First-principles data

CH3O adsorbed on Ru(0001) precovered with 2.0 CH2CHCHCH2 per nm², 1.02 nm² cell by rev-vdW-DF2 => shortest bond from adsorbate O to surface Ru 2.19 Å, C-H bond length within the adsorbate 1.10 Å, C-O bond length within the adsorbate 1.42 Å